r²SCAN+rVV10 gives MoCl5 adsorbed on a full inhibitor layer of (dimethylamino)trimethylsilane (bound by SiMe3(NMe2) → SiC3H9* + C2H6N*; 1.1 per nm²), less one molecule per cell, on 0.25 ML O(hcp)/Ru(0001) in the (2×2) phase (1.76 nm² of surface per supercell) a minimum Cl(molecule)–Ru(surface) distance of 2.42 Å, a minimum Mo(molecule)–Ru(surface) distance of 2.76 Å, a minimum Mo(molecule)–O(surface) distance of 2.08 Å, a vertical position of the precursor's Mo atom relative to the topmost non-hydrogen atom of the unperturbed layer, positive above of -1.0 Å and a net Bader charge of the adsorbed molecule of -0.86 e.